## amorphous InGaZnO4, Zn atom (bonded to 5 O; 2.71 Å from the defect) at interstitial H (charge -1; as H on metal; nearest metals Zn at 1.7 Å, Ga at 1.8 Å, Zn at 2.7 Å, Ga at 2.9 Å and Zn at 3.0 Å)
LAK on r²SCAN geometries results
remark: such values missed their lab check; a learned potential made the glass; usually not the lowest form at this charge; the sign means little, as η is near 1
C_Q(⁶⁷Zn): -19.0 MHz